4H-SiC (space group P63mc), S on C's site next to interstitial C, on the quasi-cubic site of C, net spin 1 μB at charge +3 and 0 μB at charge +2, in a metastable form at charge +2
functional: r2SCAN
remark: the pair isn't bound at some charges; such values missed their lab check
emission width at 0 K (electron capture at charge +3): 0.28 eV

monoclinic hafnium oxide (space group No. 14), Ti–N complex (Ti<sub>Hf</sub>–N<sub>i</sub>), net spin 0 μB at charge +1 and 1 μB at charge 0, in a metastable form at charge +1
functional: DD-r²SCAN
remark: a lower electronic state was found; one charge is never the lowest (negative U); the host also self-traps holes; such values missed their lab check
emission width at 0 K (hole capture at charge 0): 0.55 eV

ordered Hf<sub>0.5</sub>Zr<sub>0.5</sub>O<sub>2</sub> (space group No. 7), Y–H complex (Y<sub>Zr</sub>–H<sub>i</sub>), net spin 0 μB at charge 0 and 1 μB at charge -1
functional: DD-r²SCAN
remark: one charge is never the lowest (negative U); the host also self-traps holes; such values missed their lab check
emission width at 0 K (hole capture at charge -1): 0.65 eV

alpha-alumina (space group No. 167), Al-site Sn (Sn<sub>Al</sub>), net spin 1 μB at charge 0 and 0 μB at charge -1
functional: r2SCAN
remark: one charge is never the lowest (negative U); such values missed their lab check
emission width at 0 K (hole capture at charge -1): 0.67 eV